tetragonal VIr₃ (I4/mmm, No. 139) | DFT (PBE) | density 18.47 g/cm³ | energy above competing phases 59 meV/atom | cohesive energy 7.30 eV/atom | states at Fermi level 0.65 per eV per atom
trigonal K₂FeIO₆ (P-3m1, No. 164) | DFT (r2SCAN) | volume 16 Å³ per atom
monoclinic CdAlSiN₃ (Cc, No. 9) | HSEsol | calculated least direct gap 4.25 eV | density 5.22 g/cm³
rhombohedral ZrIBr (R-3m, No. 166) | DFT (PBE) | volume 32 Å³ per atom
BaLaAlTiO6 (F-43m) | DFT (r2SCAN) | formation energy -3.5 eV per atom
cubic Cs₂BiIO₆ (Fm-3m, No. 225) | an optimally tuned hybrid (PBE-based, with a spin-orbit correction) | calculated excess of the least direct gap over the band gap, by the optimally tuned hybrid 0.31 eV
MgNiSn (F-43m) | DFT (r2SCAN) | bulk modulus 87 GPa
Ca2IrAu (P4/mmm) | DFT (r2SCAN) | density 9.11 g/cm³ | cohesive energy 4.21 eV/atom | states at Fermi level 0.254 per eV per atom